DFT results

Cd2ZnSe2S (Cmc21), interstitial Be / r²SCAN+rVV10 (remark: with one Zn atom pushed out of its site) / relaxation volume of one Be interstitial: 3.0 Å³
rock-salt CdS (Fm-3m, #225), interstitial Be (Be_i) / DFT (r2SCAN) / relaxation volume of one Be interstitial: 16.1 Å³ / net spin moment change of the simulation cell after inserting one beryllium atom: 0.00 μ_B
TaRu3 (P-6m2, #187), interstitial Be (Be_i) / DFT (r2SCAN) / relaxation volume of one Be interstitial: 14.1 Å³ / net spin moment change of the simulation cell after inserting one beryllium atom: 0.00 μ_B
CoP3 (Im-3, #204), interstitial Be (Be_i) / DFT (r2SCAN) / relaxation volume of one Be interstitial: 5.3 Å³ / net spin moment change of the simulation cell after inserting one beryllium atom: 0.00 μ_B